| Formula | Space group | System | Functional | Result |
|---|---|---|---|---|
| Zr₂PbBaO₆ | Amm2, orthorhombic | under biaxial strain of -3% in the (100) plane | PET-OMAD-S+D3(BJ) (machine-learned potential) | energy relative to the unstrained cell 28.90 meV/atom; mean in-plane stress, positive in tension -11.60 GPa |
| Hg₄CdS₅ | I-4m2, tetragonal | +4.5% strain along [110], no Poisson relaxation | Stillinger-Weber (force field) | energy relative to the unstrained cell 14.36 meV/atom; uniaxial stress, positive in tension 3.998 GPa |